{"formula": "tetragonal SrCaAu4O8", "sg": "I-4", "xc": "WC", "remark": "doubtful: it includes the strain energy of another functional's geometry", "energy relative to the composition-weighted average of SrAu2O4 and CaAu2O4 in their I41/a forms [meV per atom]": 3.121}